amorphous InGaZnO4 of low density (5.53 g/cm³), Ga atom (bonded to 4 O; 2.52 Å from the defect) at an O vacancy holding two H (charge 0; as two H on metals; the missing O was bonded to 1 In and 2 Ga; nearest metals Ga at 1.6 Å, In at 2.2 Å, Ga at 2.5 Å, Zn at 2.9 Å and Ga at 3.6 Å) by r²SCAN (remark: such values missed their lab check; a learned potential made the glass) → quadrupole coupling C_Q of ⁷¹Ga 18.0 MHz, field-gradient asymmetry η 0.63